Q: What does r2SCAN+rVV10 give for C4H24B2MgN4 (space group P21212)?
A: The CBM effective mass is 1.10 m_e.

Q: What does r2SCAN give for AuZnIn2 (space group Amm2)?
A: The width of the hyperbolic region is 0.00 eV and the ⟨ε_2^inter⟩ (800–2500 nm) is 51.

Q: What does r2SCAN give for Ru5Al4Si (space group P4/mmm)?
A: The absorption cross section per unit volume of a small sphere in water from 400 to 700 nm is 23 μm²/μm³ and the absorption cross section per unit volume of a small sphere in water from 700 to 1350 nm is 5.9 μm²/μm³.

Q: What does r2SCAN give for GdPaRu2 (space group P4/mmm)?
A: The ω_p is 4.04 eV, the square root of the mean-square Fermi velocity is 4.03 ×10⁵ m/s, the figure of merit ρ_0λ is 13.8 ×10⁻¹⁶ Ω m², the lowest free-carrier plasma energy is 3.60 eV, the ħω_p (max) is 4.24 eV and the product of resistivity and electron mean free path along the most favourable axis is 12.2 ×10⁻¹⁶ Ω m².

Task: estimate the r2SCAN result for U3Hf2ZrN6 (space group C2/m).
Answer: occupation n_6d per U atom 2.0, uranium 6d band centre (filled states only, Fermi level at zero) -3.47 eV, occupation n_5f per U atom 2.9, uranium 5f band centre (filled states only, Fermi level at zero) -1.08 eV, occupation n_5d per Hf atom 2.2 and hafnium 5d band centre (filled states only, Fermi level at zero) -4.27 eV

Task: estimate the r2SCAN+rVV10 result for C6H4CuN4O2 (space group P21/c).
Answer: B_0 22 GPa

Q: What does r2SCAN give for Zr5Ge2As (space group I4/mcm)?
A: The absorption cross section per unit volume of a small sphere in water from 400 to 700 nm is 14 μm²/μm³ and the absorption cross section per unit volume of a small sphere in water from 700 to 1350 nm is 6.2 μm²/μm³.

Task: estimate the r2SCAN+rVV10 shifted to the HSE06 gap result for Tl4SnS3 (space group P4/ncc).
Answer: calculated absorption edge offset above E_g 0.68 eV, photon energy at which the direct absorption coefficient reaches 10 μm⁻¹ 1.89 eV, α at 589 nm (direct transitions only) 11 per μm and ideal PCE at 0.5 μm absorber thickness (direct transitions only) 15.6 %

Q: What does r2SCAN+rVV10 give for YScSbSe (space group R3m)?
A: The shortest Sc–Se distance is 2.76 Å, the shortest Sc–Sb distance is 2.91 Å and the shortest Y–Se distance is 2.95 Å.

Q: What does r2SCAN give for ScRuRhGe (space group F-43m)?
A: The N_3d(E_F) of Sc in states/(eV·Sc atom) is 0.047, the N_4d(E_F) of Ru in states/(eV·Ru atom) is 0.20, the N_4d(E_F) of Rh in states/(eV·Rh atom) is 0.13, the N_4s(E_F) of Ge in states/(eV·Ge atom) is 0.001 and the N_4p(E_F) of Ge in states/(eV·Ge atom) is 0.028.

Task: estimate the r2SCAN+rVV10 result for Ba3Bi2 (space group P-3m1).
Answer: Bi-site V_zz -0.42 ×10²¹ V/m², η_Q(Bi) 0.00, Bi quadrupolar coupling constant C_Q (absolute value) 4.31 MHz and highest zero-field quadrupole resonance frequency of the Bi nuclei 0.719 MHz

Q: What does r2SCAN give for SmMn4Al8 (space group I4/mmm)?
A: The B_0 is 94 GPa.

Q: What does r2SCAN+rVV10 give for Bi3Te2S (space group P-3m1)?
A: The modulus of elasticity in shear is 18.5 GPa, the elastic modulus (E) is 46.6 GPa, the lateral contraction ratio ν is 0.26, the density ρ is 7.80 g/cm³, the hydrostatic bulk modulus is 29.4 GPa and the A_U is 2.0.
In the lab, it shows a density of 8.03 g/cm³ (sulphotsumoite, from X-ray cell).

Task: estimate the r2SCAN result for CaLaAgSi3 (space group Fmmm).
Answer: elastic constant C44 36.3 GPa, elastic constant C55 56.8 GPa and elastic constant C66 49.4 GPa

Task: estimate the r2SCAN result for MoPtSi (space group Pnma).
Answer: lightness (L*) 78, CIELAB red-green coordinate a* -1, b* 6 and CIELAB chroma C* 6

Q: What does r2SCAN+rVV10 give for Rb3TlTe2 (space group Ibam)?
A: The mean Bader atomic volume of rubidium is 32.1 Å³, the mean Bader atomic volume of thallium is 36.2 Å³ and the mean Bader atomic volume of tellurium is 61.5 Å³.